Compound  Symmetry  Case  Functional  Remark  Result
a-SiO2 slab with 4.1 surface OH per nm²  -  reaction [C4H12NSi]* + Mo(cht)(CO)3 → [C4H12NSi]Mo(cht)(CO)2* + CO (Mo(cht)(CO)3 = tricarbonyl(cycloheptatriene)molybdenum) at a full inhibitor layer of bis(dimethylamino)dimethylsilane (bound by SiMe2(NMe2)2 + H* → SiC4H12N* + C2H7N; 2.1 per nm²), 1.45 nm² cell  r2SCAN+rVV10  not checked against measurements; one patch of a glass that a learned potential made; the reference layer relaxed to a lower form; the slab has a lower form  adsorbed-product state energy with respect to the isolated reactants 0.61 eV; ΔE, separated reactants → separated products 0.72 eV
a-InGaZnO4 (cooling rate 3 K/ps)  -  In atom (bonded to 5 O at 2.11 to 2.35 Å), defect-free, quenched sample 1  LAK on r2SCAN geometries  such values missed their lab check, which had only other elements; a learned potential made the glass  ¹¹⁵In quadrupolar coupling constant C_Q -198 MHz
interstitial oxygen in amorphous gallium zinc oxide (Ga:Zn = 5:1)  -  at a site where it rests at charge 0 as a peroxide ion, with O bonded to Ga at 1.84 Å, and O bonded to Ga at 1.87 Å, Ga at 1.93 Å  HSE06  a learned potential made the glass; not checked against measurements, and a related check on crystals missed; the RPA puts such levels lower in energy; one site in one model  trap depth E_c − E_t (0/-2) 1.65 eV
Ru–ring bond cleavage in Ru(cyclo[C(CHCH3)CHCHCHCHCH])(CH2CHCHCH2)* on Ru(0001) to give adsorbed Ru(CH2CHCHCH2) and adsorbed cyclo[C(CHCH3)CHCHCHCHCH]  -  -  optB88-vdW//rev-vdW-DF2  the same calculation in rev-vdW-DF2 missed its lab check; the saddle has no imaginary mode on a rigid slab; the barrier may be too low, as DFT didn't follow the whole path  activation energy from the adsorbed reactant 0.42 eV
β-Si3N4(0001) (surface coverage per nm²: 6.0 Cl, 6.0 NH)  -  (dimethylamino)trimethylsilane adsorbed, 1.50 nm² cell  r2SCAN+rVV10  not checked against measurements  molecular E_ads, negative for exothermic adsorption -0.41 eV
a-InGaZnO (In:Ga:Zn = 3:1:2)  -  O atom (bonded to 1 In, 1 Ga and 2 Zn; 3.51 Å from the defect) at interstitial H (charge +1; as a hydroxyl; nearest metals Zn at 2.3 Å, Zn at 2.4 Å, In at 2.6 Å, In at 2.6 Å and In at 2.8 Å)  LAK on r2SCAN geometries  such values missed their lab check; a learned potential made the glass  ¹⁷O quadrupole coupling C_Q (eQV_zz/h) -2.36 MHz
amorphous HfO2 with 6.7 OH per nm²  -  (cyclopentadienyl)tris(dimethylamido)hafnium adsorbed on a full inhibitor layer of bis(dimethylamino)dimethylsilane (bound by SiMe2(NMe2)2 + H* → SiC4H12N* + C2H7N; 1.7 per nm²), 1.19 nm² cell  transition-state theory on ωB97M-V//r2SCAN+rVV10  not checked against measurements; one patch of a glass that a learned potential made; with estimated vibrations  Arrhenius E_des for intact molecular desorption at 250 °C 0.82 eV; log10 k_des (k_des in s⁻¹) for desorption of the intact molecule at 150 °C 9.4; log10 k_des (k_des in s⁻¹) for desorption of the intact molecule at 250 °C 11.2; log10 k_des (k_des in s⁻¹) for desorption of the intact molecule at 350 °C 12.5
Al-terminated θ-CuAl2(110) roughened by 0.5 monolayer of its own atoms on random lattice sites  -  mean of 2 samples, cut with its top layer 1.35 Å above the next (Al) layer, termination variant 1, 163 Å² surface cell  r2SCAN  not checked against measurements  share of surface-reflected electrons that conserve k∥ 0.28; fraction of electron reflection that is interband 0.49
bare Mo(110) surface  -  reaction MoO2Cl2 → MoOCl2* + O* at a full inhibitor layer of acetylacetone (enol) (bound by Hacac → C5H7O2* + ½ H2; 3.3 per nm²), 1.54 nm² cell, gas at 10 Pa  transition-state theory on rev-vdW-DF2//r2SCAN+rVV10  not checked against measurements; from a constrained structure, not a true saddle; the inhibitors move aside, over an unknown barrier; the top may be a constrained point on the way into the layer; with estimated vibrations  log k_b (base 10, backward reaction, s⁻¹) at 400 °C -0.1
WO(C2H5)Cl3(ads) → WO(C2H4)Cl3(ads) + H(ads) on the W(110) surface  -  -  harmonic transition-state theory on optB88-vdW//rev-vdW-DF2  the same calculation in rev-vdW-DF2 missed its lab check on barriers; a bond is so stretched that an adsorbate may be little more than its pieces  log10 of the site-normalized backward rate constant in s⁻¹ at unit coverages, 300 °C 0.7
gas-phase reaction Pt(CH3)2(CO)2 → Pt(CH3)(CO)2 + CH3  -  -  PBE0-D3(BJ)  not checked against measurements  reaction enthalpy Δ_rH at T = 298 K 259.4 kJ/mol; ΔrS at 298 K, 1 bar 159 J/(mol K)
amorphous Si2N2O with 1.7 NH2, 3.4 OH and 3.4 NH per nm²  -  reaction Ru(tmm)(CO)3 → RuC7H6O3* (in which the surface's Si-N bond parts; Ru(tmm)(CO)3 = tricarbonyl(trimethylenemethane)ruthenium), 1.18 nm² cell  r2SCAN+rVV10  not checked against measurements; its edge-sharing tetrahedra may be unusually reactive; one patch of a glass that a learned potential made; the slab has a lower form  adsorbed-product state energy with respect to the isolated reactants -0.68 eV
gas-phase reaction AsH2(tBu) → AsH2 + tBu  -  -  PBE0-D3(BJ)  -  bond dissociation enthalpy at 298 K 225.0 kJ/mol; molar reaction entropy Δ_rS_m at 298 K and 1 bar 184 J/(mol K)
H transfer from adsorbed cyclo[CH(SiH2)CHCHCHCH] to the Si-terminated RhSi(011) surface (MnP type, indexed with b < a < c) to form adsorbed cyclo[CH(SiH)CHCHCHCH]  -  -  harmonic transition-state theory on rev-vdW-DF2  this method missed its lab check on barriers  log10 k_f(200 °C) in s⁻¹ 8.6; log10 k_f(300 °C) in s⁻¹ 9.4; log10 k_f(400 °C) in s⁻¹ 10.1; log10 of the site-normalized backward rate constant in s⁻¹ at unit coverages, 300 °C 10.3
clean RuAl(110)  -  F atom (bonded to Ti, and to Al of the surface; one of 2 alike) of intact adsorbed TiF4, coverage 1.00 per nm²  PBEsol ΔSCF on r2SCAN+rVV10 geometries  its lab check passed, but had no case like this  E_B(F 1s) (E_F = 0, calibrated to one experimental line) 684.63 eV
Ru adatom on Ru2Al3(001) (Os2Al3-type, Al-terminated)  -  ideal cut, lowest-energy termination  r2SCAN  not checked against measurements; uses lower magnetic states in which it wasn't relaxed  E_f,eff (300 °C, stoichiometric bulk reference) 2.32 eV
H–Ge(100)(2×1) with one Ge–H bond per dimer atom  -  band of the symmetric C-H stretch of CH3 bonded to N (the lower in wavenumber of 2 such; 2 modes per cell) at the reacting site after the step Ge-H* + Hf(NEtMe)4 → Ge-Hf(NEtMe)3* + HNEtMe, 1.3 nm² cell  PBEsol  not checked against measurements; the product may have lower forms  I_IR per cell (E ⊥ surface) 3.4 km/mol
the reaction HCl* → Cl* + H* on Ir(111) precovered with 6.8 Cl per nm²  -  1.03 nm² cell  harmonic transition-state theory on rev-vdW-DF2  this method missed its lab check on clean surfaces' barriers; an adsorbed state may be short-lived  log10 k_f(200 °C) in s⁻¹ 12.1; log10 k_f(300 °C) in s⁻¹ 12.1; log10 k_f(400 °C) in s⁻¹ 12.1
a-InGaZnO (In:Ga:Zn = 4:1:1)  -  O atom (neighbours Ga at 1.82 Å (which has 4 O), Zn at 1.85 Å (4 O), In at 2.22 Å (4 O); 3.37 Å from the defect) at an O vacancy (charge 0; the missing O was bonded to 3 In and 1 Ga; nearest metals Ga at 1.5 Å, In at 1.8 Å, In at 2.3 Å, In at 2.8 Å and In at 3.8 Å)  r2SCAN ΔSCF  not checked against measurements; a learned potential made the glass  O 1s XPS binding energy shift vs. the mean over O atoms in the defect-free film 0.15 eV
gallium mononitride  -  Ni dopant on a Ga site, charge 0, spin 3/2, about C3v symmetry  DD-PBE0 on HSE06 geometries  -  integrated spin density summed over all Ga sites 0.06 electrons; integrated spin density summed over all N sites 1.02 electrons; integrated spin density summed over all Ni sites 1.91 electrons
free pair of neutral beryllium and potassium atoms  -  lowest electronic state found, positive if the K end is positive  scalar-relativistic r2SCAN  -  dipole moment at R = 0.3 Å 1.47 D; dipole moment at R = 0.35 Å 1.27 D; dipole moment at R = 0.4 Å 1.12 D; dipole moment at R = 0.45 Å 1.00 D; dipole moment at R = 0.5 Å 0.88 D; dipole moment at R = 0.6 Å 0.40 D
diamond cubic Si  Fd-3m  interstitial H, charge 0, spin 1/2, about D3d symmetry, nucleus: H with 2 Si at 1.62 Å, part of the defect, 1.62 Å from the atom with the most spin  HSE06  this charge is never the stable one; probably depends on the cell's size  ¹H isotropic hyperfine coupling constant -42.9 MHz; ¹H anisotropic hyperfine constant b (A∥ = a + 2b) 10.6 MHz; N↑ − N↓ in the atom's Voronoi cell 0.065 electrons; atomic s spin population ρ_s (PAW sphere) -0.010 electrons; local p-channel spin population (PAW-sphere projection) 0.006 electrons
amorphous Ga2O3  -  O atom (bonded to 3 Ga; 3.43 Å from the defect) at interstitial H (charge -1; as a hydroxyl; nearest metals Ga at 2.4 Å, Ga at 2.4 Å, Ga at 2.5 Å, Ga at 2.8 Å and Ga at 3.2 Å)  LAK on r2SCAN geometries  such values missed their lab check; a learned potential made the glass; metals trap two of the electrons, and in HSE06 such forms are almost never as stable as charge +1; includes a lasting rearrangement of the glass  ¹⁷O quadrupole coupling C_Q (eQV_zz/h) 3.61 MHz
Pb2ZrTiO6  R3m  Ce on Pb's site, on the 3a site with 9 O neighbours at a mean 2.77 Å  G0W0 from r2SCAN + r2SCAN relaxation energies  less sure for a partly filled d or f shell; the host's gap is unsure; a doubtful quasiparticle; not converged with the cell's size; not checked against measurements  trap level E_t − E_v (+2/+1) 1.39 eV